Crystal & Space group & Functional & Result \\
\hline
nickel iridium oxide NiIrO$_{4}$ & I4$_{1}$md & hybrid DFT (HSE06) & computed band gap E$_{g}$ 0.00 eV \\
manganese tantalum oxide MnTaO$_{4}$ & P2/c & r2SCAN+U & Mn 3d PDOS per atom integrated over occupied states 4.9; occupied Mn 3d band center relative to the valence band maximum -3.93 eV; Ta 5d PDOS per atom integrated over occupied states 2.3; occupied Ta 5d band center relative to the valence band maximum -4.83 eV; O 2p PDOS per atom integrated over occupied states 5.0; occupied O 2p band center relative to the valence band maximum -3.64 eV \\
calcium nickel manganese oxide Ca$_{2}$NiMnO$_{6}$ & P312 & r2SCAN+U & modulus of elasticity in shear 58.4 GPa; elastic modulus (E) 151 GPa; transverse contraction ratio 0.29; ρ$_{calc}$ 3.87 g/cm^3; inverse volume compressibility 116 GPa; A$_{U}$ 0.67 \\
AuYOS & P222$_{1}$ & DFT (r2SCAN) & average partial charge on yttrium by Bader partitioning 2.17 e; average partial charge on gold by Bader partitioning 0.04 e; average partial charge on oxygen by Bader partitioning -1.43 e; average partial charge on sulfur by Bader partitioning -0.77 e \\
Sr4Ir & Fdd2 & DFT (r2SCAN) & modulus of elasticity in shear 9.5 GPa; elastic modulus (E) 24.2 GPa; transverse contraction ratio 0.27; ρ$_{calc}$ 4.04 g/cm^3; inverse volume compressibility 17.3 GPa; A$_{U}$ 0.16 \\
intermetallic La$_{2}$Pt & C2/m & DFT (r2SCAN) & La 5d PDOS per atom integrated over occupied states 2.1; occupied La 5d band center relative to the Fermi level -1.79 eV; La 4f PDOS per atom integrated over occupied states 0.1; occupied La 4f band center relative to the Fermi level -2.01 eV; Pt 5d PDOS per atom integrated over occupied states 8.9; occupied Pt 5d band center relative to the Fermi level -3.58 eV \\
L10 IrV & P4/mmm & DFT (r2SCAN) & magnitude of m$_{s}$(V) with SOC 0.67 μ_B \\
scandium zirconium titanium oxide Sc$_{2}$ZrTiO & P4/mmm & DFT (r2SCAN) & Im ε$_{inter}$ at ħω = 3 eV 12; Im ε$_{inter}$ at ħω = 5 eV 6.1 \\
intermetallic CaY$_{4}$Zn$_{5}$ & P4/mmm & DFT (r2SCAN) & unscreened free-electron (Drude) plasma energy 3.83 eV; unscreened plasma energy (minimum over polarisation directions) 3.23 eV; lowest-energy plasmon 12.75 eV; total solar absorptance of an opaque surface 46 %; visible transmittance T$_{vis}$ at a film thickness of 10 nm 29 %; spectral width of the hyperbolic regime 0.00 eV \\
scandium palladium antimonide ScPd$_{6}$Sb$_{2}$ & C2/m & DFT (r2SCAN) & ρλ product along the least favorable axis 18.9 ×10⁻¹⁶ Ω m² \\
C$_{6}$H$_{13}$NO$_{2}$ & P1 & hybrid DFT (HSE06) & computed E$_{g}$ (direct) 6.88 eV; computed band gap with SOC 6.82 eV \\
Ca3AsBr3 & Pm-3m & r2SCAN+rVV10 & compression modulus 40 GPa \\